YbSn intermetallic (P4/mmm)
functional: GGA-PBEsol
f-electron excitation energy to the unoccupied bands in the Hubbard-I approximation: 0.4 eV

Cl2 F1 Tb1 (C2/c)
functional: GGA-PBEsol
f-electron excitation energy to the unoccupied bands in the Hubbard-I approximation: 4.9 eV